Compound & Symmetry & Theory & Remark & Alloy formation enthalpy from the P-3m1 parent compounds Ba2SH2 and Sr2SH2 [meV/atom] \\
\hline
monoclinic Ba3SrS2H4 & Cm & DFT-HSE06 & doubtful: it includes the strain energy of another functional's geometry & 9.801 \\
monoclinic BaSrSH2 & C2/m & SOGGA11-X & doubtful: it includes the strain energy of another functional's geometry & 14.46 \\
monoclinic BaSr3S2H4 & Cm & DFT-HSE06 & doubtful: it includes the strain energy of another functional's geometry & 10.66 \\